Calculated properties

Within DFT (r2SCAN), BiCs2F3O (Pmc21, No. 26) is found to have a formation energy of -2.39 eV/atom.
Within DFT (r2SCAN), B4BaO7 (C2, No. 5) is found to have a formation energy of -2.80 eV/atom.
ordered W0.5Mo0.5F3 (R-3, No. 148) was studied in r2SCAN+U, where its formation energy equals -2.65 eV/atom.
ZnNi3O4 (C2/m) was studied in DFT (PBE), where its formation energy equals -0.77 eV/atom.
Lu2O5S (P-1, No. 2) was studied in DFT (r2SCAN), where its formation energy equals -2.94 eV/atom.
NaNi3O5Sc (P2/m, No. 10) was studied in DFT (r2SCAN), where its formation energy equals -1.92 eV/atom.
AlSi2Yb2 (Immm, No. 71) was studied in DFT (r2SCAN), where its formation energy equals -0.59 eV/atom.
Within DFT (r2SCAN), VReIr (Pnma) is found to have a formation energy of -0.32 eV/atom.
Within r2SCAN+rVV10, BrF2Mo (C2/m, No. 12) is found to have a formation energy of -1.93 eV/atom.
Cs2PbZn (Cmcm, No. 63) was studied in r2SCAN+rVV10, where its formation energy equals -0.23 eV/atom.
Within r2SCAN+rVV10, BrCaCl5Sn2 (Amm2, No. 38) is found to have a formation energy of -1.66 eV/atom.
FeSiTi (Ima2, No. 46) (spin-paired calculation) was studied in DFT (r2SCAN), where its formation energy equals -0.58 eV/atom.
Cl2Pd (C2/m, No. 12) was studied in r2SCAN+rVV10, where its formation energy equals -0.67 eV/atom. Experiment gives Cl2Pd (phase not stated) a formation enthalpy of -199 kJ/mol (298 K).
Within r2SCAN+U, Au3Cs5Ni2O10 (P1, No. 1) is found to have a formation energy of -1.03 eV/atom.
Al2Mg2Se5 (P21, No. 4) was studied in r2SCAN+rVV10, where its formation energy equals -1.21 eV/atom.
Within r2SCAN+D4, N2S3Cl (P-1) is found to have a formation energy of 0.27 eV/atom.
CaCdSn (Pnma, No. 62) was studied in DFT (PBE), where its formation energy equals -0.50 eV/atom.
Ni2Hf3Ta2O13 (Pm) was studied in DFT (PBE), where its formation energy equals -2.63 eV/atom.
Within HSEsol, BaO4PTl (Pnma, No. 62) is found to have a formation energy of -2.49 eV/atom.
Within r2SCANh, Cs2S3Ti (Cmcm, No. 63) is found to have a formation energy of -1.67 eV/atom.
KBiFe2O5 (Cmc21) was studied in r2SCAN+rVV10, where its formation energy equals -1.65 eV/atom.
Within DFT (LDA), Ac2HAsO2 (Cm) is found to have a formation energy of -2.41 eV/atom.
I (P3121, No. 152) was studied in DFT (PBE), where its formation energy equals 0.01 eV/atom.
CaIrO3-type GeMgO3 was studied in DFT (r2SCAN), where its formation energy equals -2.21 eV/atom. As measured, GeMgO3 (phase not stated) has a formation enthalpy of -1208.3 kJ/mol (298 K).